Computed values

cubic GdAg2In [Fm-3m] by PBE -> crystal density 9.19 g/cm^3, E_compound − E_competing phases -21 meV atom⁻¹, atomization energy per atom 3.13 eV per atom, total DOS at the Fermi energy 0.43 per eV per atom
tetragonal ThMnGe [P4/nmm] by r²SCAN -> crystal density 9.21 g/cm^3, E_compound − E_competing phases 33 meV atom⁻¹, atomization energy per atom 4.92 eV per atom, total DOS at the Fermi energy 0.32 per eV per atom